Computed values

SiH3Cl adsorbed on Si-terminated NbSi2(10-12) precovered with 7.8 CH3 per nm², 1.53 nm² cell by rev-vdW-DF2 (remark: the surface itself rearranges; the layer rearranges into a higher form than its reference, and a lower one may exist; may include a further rebuilding of the surface) → d_min(Si–Nb), adsorbate Si to surface Nb 2.56 angstrom, shortest Si-Si bond length at the adsorbate/surface interface 2.73 angstrom, d_min(H–Nb), adsorbate H to surface Nb 1.86 angstrom, d_max(Si-H) within the adsorbate 1.75 angstrom, d_Si–Cl of the adsorbed species 2.15 angstrom